Calculated properties

According to GGA-PBEsol, a (110)-oriented surface of AlCu₂Au (No. 47) (slab thickness = 6.6 Å) has a WF of 4.87 eV.
At the HSE level, a (112̄0)-oriented surface of Hg₂MgSTe₂ (No. 156) (slab thickness = 4.5 Å) shows a computed E_g (direct) of 2.499 eV.
According to MACE-MPA-0 (machine-learned potential), the neutral N interstitial in AlB2-type TaB₂ (B-rich chemical potentials, 24 atoms per supercell, biaxial ε_∥ = +0.75% in (0001)) has an energy of formation of 3.15 eV.
At the PBE+D3(BJ) level, a neutral vacant Se site (site 1 of 3) in Mo₃NbS₅Se₃ (No. 156) (vs. pure elements, 36 atoms/cell) shows an energy of formation of 2.97 eV.
According to DFT-LDA, a neutral vacant Si site (site 6 of 8) in GeSi₂ (No. 156) (supercell size: 36 atoms, chemical potential limit: Si-rich) has an energy of formation of 3.35 eV.
According to GGA-PBE, a neutral Cr-on-Mo antisite defect in Cr₂MoSi₆ (No. 21) (36-atom simulation cell) has a mean radial shift ⟨Δr⟩ of the defect's first neighbours (negative if inward) of -0.042 Å and a maximum atomic displacement in the host lattice of 0.049 Å.
According to GGA-PBEsol, the neutral As self-interstitial in In₂EuAs₂ (No. 194) (30-atom simulation cell) (remark: doubtful) has a DOS near E_F (about ±0.4 eV) of 0.574 states/eV per atom and an electron spin polarization in an energy window around E_F of 81.30 %.
According to PBE0, a neutral Ge-on-Sn antisite (site 3 of 3) in Sn3Ge4Si5 (P3m1) (36-atom cell) has a computed widest band gap in the vicinity of the Fermi level of 0.416 eV and a computed E_gap (HOMO-LUMO) of 0.416 eV.
According to r²SCAN, Si at the Ga position (next to 3 P and 1 Sb) in Ga₂PSb (No. 156) (substituted fraction x = 1/18) has an a-axis lattice constant of 4.098 Å, a cell parameter along the c axis of 6.719 Å, a mean dopant–neighbour distance over the 4 closest atoms of 2.444 Å and a change in cell volume per atom of 0.218 %.
At the GGA-PBE level, MnCdSe₂ (No. 160) shows a ΔH_f of -0.50 eV per atom.
According to r²SCAN, a (100)-oriented surface of D022 Pt₃V (slab thickness = 7.7 Å) (remark: doubtful: it includes the strain energy of another functional's geometry) has a surface energy of 2.40 J m⁻².
At the r²SCAN level, a (001)-oriented surface of Cu₆Ag (No. 12) (slab thickness = 5.7 Å) shows a surface energy of 1.91 J m⁻².